DFT results

r2SCAN gives monoclinic Sr2HfSnO6 (#12) an average distance from the Hf site to its 6 nearest neighbors of 2.071 Å.

r2SCAN+D3(BJ) gives monoclinic HfPt2S2Se4 (#8) an average distance from the Hf site to its 6 nearest neighbors of 2.602 Å.